gas-phase reaction HfCl4 + HF → HfFCl3 + HCl / transition-state theory on ωB97M(2)//PBE0-D3(BJ) (remark: not checked against measurements; the reactants first form a complex; the barrier from the reactants' complex may be much higher) / log10 of the rate per molecule in s⁻¹ under 100 Pa of the co-reactant (200 °C) 2.8 / log10 of the rate per molecule in s⁻¹ under 100 Pa of the co-reactant (300 °C) 3.0 / log10 of the rate per molecule in s⁻¹ under 100 Pa of the co-reactant (400 °C) 3.0
wurtzite gallium mononitride in P63mc, Re_{Ga} center, in its lowest form at each charge / hybrid DFT (HSE06) (remark: not checked against measurements) / lowest principal value of the elastic dipole (positive if it expands the crystal) (charge +2, Fermi level at the valence band top) 2.1 eV / middle principal value of the elastic dipole (positive if it expands the crystal) (charge +2, Fermi level at the valence band top) 9.4 eV / highest principal value of the elastic dipole (positive if it expands the crystal) (charge +2, Fermi level at the valence band top) 9.4 eV
Si(001) 2×1 surface without co-adsorbates, reaction CH3* + H* → CH4(g) (recombinative desorption) at neighbouring atoms of two dimers in one row (Si-CH3 and Si-H), 2.36 nm² cell / r2SCAN+rVV10 (remark: not checked against measurements) / reaction energy (to the separated products) 1.77 eV / reaction energy (to the adsorbed products, before desorption) 1.60 eV / desorption energy of the gaseous product 0.17 eV
a-InZnO (In:Zn = 1:3), O atom (bonded to 4 In at 2.16 to 2.32 Å), defect-free, quenched sample 1 / HSE06 on r2SCAN geometries (remark: such values missed their lab check; a learned potential made the glass) / quadrupole coupling C_Q of ¹⁷O -2.37 MHz